Task: estimate the DFT-HSE06 result for the B-S pair (B$_{Al}$–S$_{N}$) in wurtzite aluminum nitride (space group P6$_{3}$mc, #186) (charge 0, spin 1/2, about Cs symmetry, nucleus: S with 3 Al at 2.18 to 2.21 Å, part of the defect, 2.52 Å from the atom with the most spin) (remark: this charge is never the stable one; the isotropic part lacks core polarization).
Answer: sulfur-33 hyperfine interaction principal value closest to zero 0.41 MHz, ³³S principal hyperfine coupling constant of intermediate magnitude 0.61 MHz and sulfur-33 hyperfine interaction principal value of greatest magnitude 1.19 MHz